Simulation summary

PBEsol gives La8AgCu2 (space group C2/m) a density of states within about 0.4 eV of the Fermi level of 1.109 states/eV per atom, a shear modulus (Hill average) of 14.76 GPa, a Young's modulus (Hill average) of 39.11 GPa, a Poisson's ratio (Hill average) of 0.325, a longitudinal speed of sound in a polycrystal of 2.828 km/s and a transverse speed of sound in a polycrystal of 1.440 km/s.
r2SCAN+rVV10 predicts that Hf<sub>3</sub>ZrIr<sub>4</sub>Ni<sub>4</sub> (space group #8) has a density of states within about 0.4 eV of the Fermi level of 0.679 states/eV per atom and an energy of mixing from HfIrNi and ZrIrNi in the Cmcm structure of 0.505 meV/atom.
r²SCAN gives Ca2CdSbBr3 (space group P4/mmm) a density of states within about 0.4 eV of the Fermi level of 0.160 states/eV per atom.
HSE06 predicts that silicon on the gallium site (site 1 of 5) in Ga<sub>5</sub>Al<sub>3</sub>P<sub>3</sub>As<sub>5</sub> (space group #156) (site fraction 1/15) has a theoretical gap between filled and empty levels of 0.000 eV.
r²SCAN predicts that a (001)-oriented surface of Ru<sub>5</sub>AuGa<sub>6</sub> (space group #71) (thickness t = 12.7 Å) has a mean distance to the nearest neighbour of 2.562 Å, a distance between the film's outermost nuclei of 10.99 Å and a shortest distance between two atoms of 2.498 Å.
GFN1-xTB (tight binding) predicts that SnPt3SSe7 (space group P3m1) has a density of states within about 0.4 eV of the Fermi level of 0.436 states/eV per atom.
r²SCAN gives vanadium on the titanium site (next to 8 Rh and 4 Ti) in Ti<sub>3</sub>IrRh<sub>2</sub> (space group #123) (site fraction 1/12) a substitution energy of 0.80 eV.
HSE06 gives tin on the antimony site (site 3 of 3) in GaBPSb (space group #8) (site fraction 1/6) a density of states within about 0.4 eV of the Fermi level of 0.073 states/eV per atom.
LDA predicts that a thin (110)-oriented layer of dialuminum triselenide (approximately 7 Å thick) has an ionization potential of 6.31 eV.
HSE06 gives Y<sub>6</sub>AsPSb<sub>4</sub> (space group #65) a theoretical band gap of 0.00 eV.
LDA gives Pd substituting for Au in Y2Rh3Au (space group R-3m) (1 in 4) a density of states within about 0.4 eV of the Fermi level of 0.796 states/eV per atom.
r2SCAN+D3(BJ) predicts that a nanosheet of Sn<sub>3</sub>GeSSe<sub>7</sub> (space group #8) (2 monolayers) (remark: doubtful) has an ionization potential of 6.15 eV.